Ga₂Ti₆C in P6̄2m, Nb dopant on a Ti site (Nb_Ti) (14-fold site), 1 in 18; DFT-HSE06; substitution energy: 0.27 eV
Al₂CuYb in C2/m, Zr dopant on an Yb site (Zr_Yb) (20-fold site), 1 in 9; DFT-HSE06 (remark: doubtful: it includes the strain energy of another functional's geometry); substitution energy: 0.44 eV
IrN₂ in P2₁/c, Te dopant on an Ir site (Te_Ir), 1 in 16; DFT (LDA) (remark: doubtful: it includes the strain energy of another functional's geometry); substitution energy: 3.41 eV
BiCu₂O₄ in C2/c, Pb dopant on a Bi site (Pb_Bi), 1 in 4; DFT-PBEsol (remark: doubtful: it relaxed to a cell whose proportions differ from the given one's by over 8%); substitution energy: 0.80 eV